At the r²SCAN level, the silver aluminum sulfide Ag3AlS4 in I-42m (lattice fixed to that of Cu3AlS4) shows a density of states N(E) averaged over approximately EF ± 0.2 eV of 0.578 states/eV per atom.